Calculations on C2H10N2S5 in No. 18 with vdW-DF2 yield a hole mass (harmonic mean over directions) of 3.468 m_e.